Computed values

crystal, case, theory, remark, quadrupole coupling C_Q of ¹⁷O [MHz], field-gradient asymmetry η
InGaZnO4 in the amorphous state, "O atom (bonded to 2 In and 1 Zn; 3.60 Å from the defect) at an O vacancy (charge +2; the missing O was bonded to 3 In and 1 Ga; nearest metals Ga at 2.2 Å, In at 2.2 Å, In at 2.3 Å, In at 2.6 Å and Ga at 3.4 Å)", DFT (r2SCAN), such values missed their lab check; a learned potential made the glass, 3.80, 0.35